Calculated properties

| Compound | Symmetry | Theory | Remark | Result |
|---|---|---|---|---|
| orthorhombic Au2 Ba1 In1 S4 | I222 | r2SCAN+rVV10 | - | NN Au–S separation 2.37 Å; NN In–S separation 2.47 Å; NN Ba–S separation 3.22 Å |
| hexagonal Pt2 Sn2 Zn3 | P63/mmc | r²SCAN | - | calculated band gap in the presence of spin-orbit coupling 0.00 eV |
| tetragonal Al5 Mn1 Ni2 | I4/mmm | r²SCAN | metallic, and in good metals electrons carry most of the heat | Pugh's ratio B/G 1.63; longitudinal speed of sound 6.94 km/s; shear sound velocity 4.03 km/s; average sound speed v_avg 4.48 km/s; Debye temperature θ_D 564 K; minimum lattice thermal conductivity κ_min 1.5 W/m·K |
| monoclinic Br1 H1 Na2 S1 | P21/m | r2SCAN shifted to the HSE06 gap | - | static refractive index n(0) 1.73; high-frequency dielectric constant ε_∞ 3.00; n at 589 nm 1.77; double refraction at long wavelengths 0.014; birefringence at 589 nm 0.011; Abbe number V_d 30 |
| Hf3RhIr2 | P4/mmm | r²SCAN | - | bare conduction-electron plasma energy E_p 6.28 eV; smallest eigenvalue of the unscreened plasma frequency tensor 4.57 eV; lowest plasmon energy 15.94 eV; plasmonic quality factor −ε_1/ε_2 at 633 nm 0.46; α_s (opaque sample) 39 %; daylight transmission at 10 nm thickness 41 % |
| orthorhombic In3 La3 Mg2 | Immm | r²SCAN | - | mean net atomic charge of La from Bader analysis 1.00 e; mean net atomic charge of Mg from Bader analysis 1.03 e; mean net atomic charge of In from Bader analysis -1.69 e |
| Tl4Ni7(PO4)6 | Cm | r2SCAN+U | - | mean Bader atomic volume of thallium 25.7 Å3; mean Bader atomic volume of nickel 9.1 Å3; mean Bader atomic volume of phosphorus 2.8 Å3; mean Bader atomic volume of oxygen 13.2 Å3 |
| hexagonal Ga1 Na1 O4 Si1 | P63 | r²SCAN | - | shear modulus μ 35.1 GPa; modulus of elasticity 86.6 GPa; Poisson's ratio ν 0.23; ρ_calc 3.39 g/cm³; K 52.8 GPa; A^U 0.18 |